First-principles data

formula & symmetry & case & theory & remark & isotropic part of the zinc-67 hyperfine coupling [MHz] & ⁶⁷Zn dipolar hyperfine coupling T (A∥ = a_iso + 2T) [MHz] \\
\hline
wurtzite ZnO & P63mc, No. 186 & substitutional nitrogen impurity at the oxygen site neighboring a substitutional gallium impurity at the zinc site, charge +1, spin 1/2, about Cs symmetry, nucleus: Zn with 3 O at 1.93 to 1.94 Å and 1 N at 2.15 Å, 2.15 Å from the atom with the most spin & DD-PBE0 on HSE06 geometries & the isotropic part lacks core polarization & -26.7 & 8.98 \\
β-Ga2O3 & - & substitutional zinc impurity at the gallium site neighboring a substitutional sulfur impurity at the oxygen site, charge 0, spin 1/2, on the Ga site with 4 O at a mean 1.84 Å and the O site with 3 Ga at a mean 1.91 Å, about Cs symmetry, nucleus: Zn with 3 O at 1.87 to 1.89 Å and 1 S at 2.31 Å, part of the defect, 2.31 Å from the atom with the most spin & HSE06 & this charge is never the stable one; the isotropic part lacks core polarization & -16.0 & 2.88 \\